First-principles data

4H-SiC (space group P63mc, hexagonal), interstitial gold, 4H polytype, charge 0, spin 1/2, about C1 symmetry, nucleus: Si with 4 C at 1.81 to 1.90 Å, 2.69 Å from the atom with the most spin / PBEsol on HSE06 geometries (remark: this charge is never the stable one) / spin-up minus spin-down electron count in the atom's Voronoi cell: 0.042 electrons
gaseous Ti(OH)Br3 / ωB97X-D3(BJ) / net dipole moment: 2.53 D
tetragonal PbTiO3 (space group P4mm, tetragonal), nitrogen incorporated on the oxygen sublattice, Wyckoff 2c, CN = 2 (Ti), d_avg = 1.97 Å / r²SCAN / nearest-neighbour distance dNN of N (neighbour: O), charge +5: 1.27 Å / N off-site displacement, q = +5: 1.99 Å
cubic ordered Mg0.75Cd0.25Te (space group P-43m, cubic), interstitial aluminum, ordered alloy, under the most favorable growth conditions for the defect, Δμ_Al = 0 eV relative to the elemental phase / r2SCAN+rVV10 with HSE06 band edges (remark: a lower state may be missing; an unsure finite-size correction; not checked against measurements) / defect formation energy at the valence band maximum (q = +3): -1.64 eV
the aqueous oxidation of the Ge-Ge bond of Ge(OGeH3)(GeH3)2-GeH3 (a cluster model of germanium under its native oxide) by peracetic acid, 3 further explicit waters, etchant at 1 mol/L, multistep oxidation / LC-ωPBE-D3(BJ)/SMD//B3LYP-D4 (remark: this method missed its lab check; the change with temperature is unreliable; ωB97M-V's barriers for Ge and SiGe are far above those from measured etch rates) / per-bond log10 TST rate (rate in s⁻¹) for 1 M etchant at T = 80 °C: -7.7
P on Si's site with added H near the interface of Si4O5N2 on Si(001), 7.7 Å into the Si from interface 1 / HISS (remark: one site in one model; not checked against measurements) / passivation energy relative to H2 molecules (negative if exothermic) with the Fermi level at Si midgap: 1.23 eV
reaction Ta(NH2)Cp(CO)2* → Ta(NH2)Cp(CO)* + CO* on N-terminated ε-TaN(10-11) / rev-vdW-DF2 / stretched Ta-C bond length in the TS geometry (bond breaking): 3.35 Å / imaginary frequency of the transition state (magnitude, rigid slab): 132 cm⁻¹ / q_Bader(ads) at the TS: -1.72 e / zero-point energy correction to the forward activation energy: -0.03 eV
Al(N,N'-dimethylacetamidinate)(C2H5)2 on Al-terminated RuAl(100), Me-amd: N,N'-dimethylacetamidinate / optB88-vdW//rev-vdW-DF2 (remark: the same calculation in rev-vdW-DF2 missed its lab check on binding energies) / adsorption free energy in the harmonic approximation at 200 °C and 10 Pa: -0.20 eV / adsorption free energy in the harmonic approximation at 300 °C and 10 Pa: 0.16 eV
bare TiN(100) surface, one impact of a neutral 35 eV Ar atom, incidence 0° from the normal, target 0.1 Å from the outermost atom, N, straight path 0.10 Å from N at the top and 0.10 Å from Ti located 2.2 Å below the top, T_slab = 0 K / r2SCAN molecular dynamics (remark: one trajectory, not a mean) / max. Ar depth relative to the highest host atom (positive below, negative above): -0.33 Å / distance of closest approach between the projectile and any N atom: 1.49 Å / distance of closest approach between the projectile and any Ti atom: 2.14 Å / largest kinetic energy acquired by a recoiling Ti atom of the target: 10.01 eV / largest kinetic energy acquired by a recoiling N atom of the target: 6.83 eV
pristine (111) facet of Ir, ordered monolayer of the carboxylic acid C3H6O2 (R-COOH → RCOO* + ½ H2, R = ethyl), packing density 5.24 molecules/nm², 1 per supercell / rev-vdW-DF2 (remark: not checked against measurements) / substrate work function before coating: 5.79 eV
bixbyite In2O3 (space group Ia-3, cubic), gallium incorporated on the indium sublattice complexed with molybdenum incorporated on the indium sublattice, charge +1, spin 1, on the In site with 6 O at a mean 2.18 Å and the In site with 6 O at a mean 2.19 Å, about C1 symmetry, nucleus: In with 6 O at 2.11 to 2.28 Å, 3.38 Å from the atom with the most spin / DD-PBE0 on HSE06 geometries / CQ(¹¹⁵In): -93.4 MHz / spin-up minus spin-down electron count in the atom's Voronoi cell: 0.006 electrons
zincite (ZnO), molybdenum incorporated on the zinc sublattice, charge +3, spin 1/2, about Cs symmetry, nucleus: O with 1 Mo at 1.86 Å and 3 Zn at 2.10 to 2.20 Å, 1.86 Å from the atom with the most spin, mean of 2 alike / r2SCAN on HSE06 geometries (remark: in a test radical the isotropic part was over 25% off the all-electron value) / a_iso(¹⁷O): -6.29 MHz / ¹⁷O dipolar hyperfine coupling T (A∥ = a_iso + 2T): -9.06 MHz